the Zr–Re pair (neutral atoms, isolated) (lowest-energy electronic solution found, interaction potential in units of the bare nucleus–nucleus Coulomb energy) was studied in scalar-relativistic r²SCAN (remark: not checked against measurements; r2SCAN's free Zr atom has a configuration that isn't the lowest in CCSD(T); lacks spin-orbit coupling, which matters here), where its Coulomb screening function at an internuclear distance of 1.8 Å equals -6.37e-05 and its Coulomb screening function at an internuclear distance of 2 Å equals -0.000170.

Within scalar-relativistic r²SCAN, the Zn–Sn pair (neutral atoms, isolated) (lowest-energy electronic solution found, interaction potential in units of the bare nucleus–nucleus Coulomb energy) (remark: not checked against measurements) is found to have a Coulomb screening function at an internuclear distance of 1.3 Å of 0.00254, a Coulomb screening function at an internuclear distance of 1.4 Å of 0.00175, a Coulomb screening function at an internuclear distance of 1.5 Å of 0.00121, a Coulomb screening function at an internuclear distance of 1.6 Å of 0.000822, a Coulomb screening function at an internuclear distance of 1.8 Å of 0.000344 and a Coulomb screening function at an internuclear distance of 2 Å of 9.65e-05.

Within scalar-relativistic r²SCAN, the C–Au pair (neutral atoms, isolated) (lowest-energy electronic solution found, interaction potential in units of the bare nucleus–nucleus Coulomb energy) (remark: not checked against measurements) is found to have a Coulomb screening function at an internuclear distance of 0.5 Å of 0.0547, a Coulomb screening function at an internuclear distance of 0.6 Å of 0.0368, a Coulomb screening function at an internuclear distance of 0.7 Å of 0.0243, a Coulomb screening function at an internuclear distance of 0.8 Å of 0.0159, a Coulomb screening function at an internuclear distance of 0.9 Å of 0.0103 and a Coulomb screening function at an internuclear distance of 1 Å of 0.00664.

the La–Os pair (neutral atoms, isolated) (lowest-energy electronic solution found, interaction potential in units of the bare nucleus–nucleus Coulomb energy) was studied in scalar-relativistic r²SCAN (remark: not checked against measurements), where its Coulomb screening function at an internuclear distance of 0.9 Å equals 0.00737 and its Coulomb screening function at an internuclear distance of 1 Å equals 0.00502.

an isolated pair of neutral V and Y atoms (lowest electronic state found, the interaction energy over the bare nuclei's repulsion) was studied in scalar-relativistic r²SCAN (remark: not checked against measurements; r2SCAN's free V atom has a configuration that isn't the lowest in CCSD(T)), where its Coulomb screening function at an internuclear distance of 1.5 Å equals 0.00108, its Coulomb screening function at an internuclear distance of 1.6 Å equals 0.000605, its Coulomb screening function at an internuclear distance of 1.8 Å equals 0.000109, its Coulomb screening function at an internuclear distance of 2 Å equals -0.000108 and its Coulomb screening function at an internuclear distance of 2.2 Å equals -0.000206.

Within scalar-relativistic r²SCAN, the Li–Bi pair (neutral atoms, isolated) (lowest-energy electronic solution found, interaction potential in units of the bare nucleus–nucleus Coulomb energy) (remark: not checked against measurements) is found to have a Coulomb screening function at an internuclear distance of 0.4 Å of 0.0907, a Coulomb screening function at an internuclear distance of 0.45 Å of 0.0743, a Coulomb screening function at an internuclear distance of 0.5 Å of 0.0617 and a Coulomb screening function at an internuclear distance of 0.6 Å of 0.0440.

an isolated pair of neutral Fe and Kr atoms (lowest electronic state found, the interaction energy over the bare nuclei's repulsion) was studied in scalar-relativistic r²SCAN (remark: not checked against measurements), where its Coulomb screening function at an internuclear distance of 0.25 Å equals 0.179, its Coulomb screening function at an internuclear distance of 0.3 Å equals 0.142, its Coulomb screening function at an internuclear distance of 0.35 Å equals 0.111, its Coulomb screening function at an internuclear distance of 0.4 Å equals 0.0867, its Coulomb screening function at an internuclear distance of 0.45 Å equals 0.0693 and its Coulomb screening function at an internuclear distance of 0.5 Å equals 0.0565.

Within scalar-relativistic r²SCAN, an isolated pair of neutral Be and Ar atoms (lowest electronic state found, the interaction energy over the bare nuclei's repulsion) (remark: not checked against measurements) is found to have a Coulomb screening function at an internuclear distance of 0.3 Å of 0.234, a Coulomb screening function at an internuclear distance of 0.35 Å of 0.192, a Coulomb screening function at an internuclear distance of 0.4 Å of 0.158, a Coulomb screening function at an internuclear distance of 0.45 Å of 0.131, a Coulomb screening function at an internuclear distance of 0.5 Å of 0.111 and a Coulomb screening function at an internuclear distance of 0.6 Å of 0.0840.